DFT results

a (110)-oriented HfSiO4 surface (space group I41/amd) (4.6 Å thick) was studied in PBE0@PBE, where its ionization energy equals 9.48 eV.

FeCoNi6 (space group Cmcm) was studied in HSE06 hybrid DFT, where its maximum atom-resolved spin moment equals 3.414 μB.

Neutral niobium on the ruthenium site (Nb_Ru) (site 2 of 2) in Nb5Ru3 (space group P4/mmm) (cell size N_atoms = 32) was studied in r2SCAN+rVV10, where its DOS within ~0.4 eV of E_F equals 0.918 states/eV per atom.

Within HSE06 hybrid DFT, Mg2SeS (space group Fmm2) is found to have a crystal density of 2.166 g/cm^3, a mean nearest-neighbor separation of 2.441 angstrom, a cell length a of 10.96 angstrom, a unit cell dimension b of 11.40 angstrom, a cell length c of 7.831 angstrom and an average distance between Se and its 4 nearest neighbours of 2.570 angstrom.

Within DFT-LDA, RuCd6 (space group Fm-3m) is found to have a DOS within ~0.4 eV of E_F of 0.420 states/eV per atom.

Within EV93, the (010) surface of B4PAs2Sb (space group Cm) (5.1 Å film) is found to have an electron work function of 5.11 eV.

Within MS1, a (100)-oriented Pd3Ni surface (space group I4/mmm) (5.7 Å thick) is found to have an electron work function of 4.80 eV.

a (010)-oriented AgSbSe surface (space group Pnma) (6.4 Å thick) was studied in HSE06 hybrid DFT, where its computed minimum direct energy gap equals 1.396 eV.

Within DFT-LDA, FePd3Cu (space group Cmcm) is found to have a DOS within ~0.2 eV of E_F of 0.577 states/eV per atom, a spin polarization near the Fermi level of -50.32 % and a maximum atom-resolved spin moment of 3.254 μB.

MoMn2B4 (space group Immm) was studied in HISS, where its computed bandgap equals 0.00 eV.

ZrNb2V3Ir2 (space group C2) was studied in r2SCAN meta-GGA, where its crystal density equals 10.74 g/cm^3, its mean nearest-neighbor separation equals 2.555 angstrom, its cell length a equals 7.087 angstrom, its unit cell dimension b equals 7.077 angstrom, its cell length c equals 5.019 angstrom and its conventional unit cell angle β equals 90.03 °.

MgCd3Zn2Te2S4 (space group Cm) was studied in PET-OMat-S (machine-learned potential), where its volume equals 26.6 Å3/atom.

Zr5NbC5 (space group C2/m) was studied in vdW-DF3-opt2, where its DOS within ~0.4 eV of E_F equals 0.342 states/eV per atom.

Within r2SCAN meta-GGA, F substituting for O in SrLa2RuO6 (space group R-3) (1 in 24) is found to have a cell spin magnetic moment of 7 μB and a maximum atom-resolved spin moment of 1.340 μB.

a (101)-oriented CoPt4Ni surface (space group P4/mmm) (10.5 Å thick) was studied in PET-OMat-S (machine-learned potential), where its surface energy γ equals 2.39 J m⁻².

Within HISS, Zr8N3O2 (space group C2/m) is found to have a computed bandgap of 0.00 eV.